Task: estimate the hybrid DFT (HSE06) result for the point defect B$_{\mathrm{P}}$ in InAl$_3$P$_4$ (P$\bar{4}$3m) (an ordered alloy) (remark: the host's gap may be too narrow).
Answer: transition level ε(0/−) measured from the VBM 0.61 eV, transition level ε(0/−) measured down from the CBM 1.79 eV, transition level ε(−/2−) measured from the VBM 1.16 eV and transition level ε(−/2−) measured down from the CBM 1.24 eV

Task: estimate the collision-limit rate theory on PBE0-D3(BJ)//ωB97X-D3(BJ) result for the vapor-phase protolysis ZnCl2 + (CH3)2NNH2 -> Zn(CH3N(CH3)NH)Cl + HCl (remark: the same calculation in ωB97M-V missed its lab check on rates; no saddle was found, and the real rate may be far lower).
Answer: base-10 logarithm of an upper limit to the limiting high-pressure rate constant k$_∞$ in cm³ molecule⁻¹ s⁻¹ at 100 °C -24.0, base-10 logarithm of an upper limit to the limiting high-pressure rate constant k$_∞$ in cm³ molecule⁻¹ s⁻¹ at 200 °C -21.0, base-10 logarithm of an upper limit to the limiting high-pressure rate constant k$_∞$ in cm³ molecule⁻¹ s⁻¹ at 300 °C -18.9 and base-10 logarithm of an upper limit to the limiting high-pressure rate constant k$_∞$ in cm³ molecule⁻¹ s⁻¹ at 400 °C -17.5

Task: estimate the ωB97M-V/SMD//B3LYP-D4 with 12 explicit outer waters result for the deprotonation of [La(C$_6$H$_5$O$_7$)(H$_2$O)$_6$] to [La(C$_6$H$_5$O$_7$)(OH)(H$_2$O)$_5$]⁻ and H⁺ in aqueous solution (ligand, in any protonation state: citrate) (remark: this method missed its lab check; the method's mean absolute error on like measurements is 1.6 log units).
Answer: ionisation constant pKa at 25 °C 12.3 and standard molar Gibbs energy of reaction at 25 °C 70.2 kJ mol⁻¹

Task: estimate the DFT (r2SCAN) result for the point defect In$_{\mathrm{Mg}}$ in MgZn$_7$Se$_8$ (F$\bar{4}$3m) (an ordered alloy).
Answer: Bader charge of the In atom in charge state +1 1.17 e